Simulation summary

BiNa (space group P6$_3$/mmc, hexagonal) / PET-MAD-S 1.6 (machine-learned potential) / ΔH$_f$: 0.05 eV/atom; vs experiment: BiNa (P4/mmm): formation enthalpy -15.6 kcal/mol (298 K)
ZnAuAgSiTe$_4$ (space group I$\bar{4}$, tetragonal) / MS2 (remark: doubtful: it includes the strain energy of another functional's geometry) / ΔH$_f$: -0.07 eV/atom
SrKSb (space group P4/nmm, tetragonal) / PBEsol / ΔH$_f$: -0.74 eV/atom
PtNiCa$_2$O$_6$ (space group P$\bar{3}$m1, trigonal) / HSE06 (remark: doubtful: it includes the strain energy of another functional's geometry) / ΔH$_f$: -1.56 eV/atom
AgCuY$_2$Se$_4$ (space group C2/m, monoclinic), C2/m ordering, 0% unlike pairs / optB88-vdW (remark: doubtful: it includes the strain energy of another functional's geometry) / ΔH$_f$: -1.27 eV/atom
Ni$_3$Sr$_4$As (space group Pmm2, orthorhombic) / HSE06 / ΔH$_f$: -0.31 eV/atom
ordered PbS$_{0.2}$Se$_{0.8}$ (space group C2/m, monoclinic) / LAK (remark: doubtful: it includes the strain energy of another functional's geometry) / ΔH$_f$: -0.68 eV/atom
Zn$_4$CuPt$_5$ (space group P4/mmm, tetragonal) / LDA (remark: doubtful: it includes the strain energy of another functional's geometry) / ΔH$_f$: -0.50 eV/atom
SnAu (space group R$\bar{3}$m, rhombohedral) / PET-MAD-S 1.6 (machine-learned potential) / ΔH$_f$: -0.05 eV/atom; vs experiment: SnAu (hexagonal, P63/mmc): formation enthalpy -30.5 kJ/mol, or -0.158 eV/atom (298 K)
TaNbAgCo3 (space group R3m) / RPA@PBEsol (remark: doubtful: it includes the strain energy of another functional's geometry) / ΔH$_f$: 0.19 eV/atom
AuCsS$_2$ (space group Cmcm, orthorhombic) / MACE-MPA-0 (machine-learned potential) / ΔH$_f$: -0.61 eV/atom
Pb$_2$Al$_4$PtSc$_2$ (space group I4/mmm, tetragonal) / r2SCAN / ΔH$_f$: -0.56 eV/atom
NbWTe₄ (space group Cm, #8) / r2SCAN+rVV10 / ΔH$_f$: -0.30 eV/atom
La2SmAg (space group I4/mmm) / r2SCAN (remark: not the ground state) / ΔH$_f$: -0.09 eV/atom
GaCaF$_5$ (space group Immm, orthorhombic) / PBEsol / ΔH$_f$: -3.17 eV/atom
C₁₂H₁₆Cl₂AgN₄O₈ (space group P1̄, no. 2) / HSE06+D3(BJ) / ΔH$_f$: -0.09 eV/atom
GeBi$_2$Se$_4$ (space group I$\bar{4}$m2, tetragonal) / PBEsol / ΔH$_f$: -0.23 eV/atom
Y2TeS (space group R3m) / SCAN (remark: doubtful: it includes the strain energy of another functional's geometry) / ΔH$_f$: -1.94 eV/atom
Zn$_4$KAs$_3$ (space group P4/mmm, tetragonal) / TPSS (remark: doubtful: it includes the strain energy of another functional's geometry) / ΔH$_f$: -0.26 eV/atom
AlRhSr$_2$ (space group R3m, rhombohedral) / HSE06 (remark: doubtful: it includes the strain energy of another functional's geometry) / ΔH$_f$: -0.51 eV/atom
CuCoBa$_2$N (space group P4/mmm, tetragonal) / PBEsol / ΔH$_f$: -0.28 eV/atom
LiZrPdTl (space group P-43m) / r2SCAN / ΔH$_f$: -0.39 eV/atom
Sn$_2$ZrFe$_2$ (space group I4/mmm, tetragonal) / LDA (remark: doubtful: it includes the strain energy of another functional's geometry) / ΔH$_f$: 0.08 eV/atom
NbMoRuIr (space group F-43m) / RPA@PBEsol (remark: doubtful: it includes the strain energy of another functional's geometry) / ΔH$_f$: 0.06 eV/atom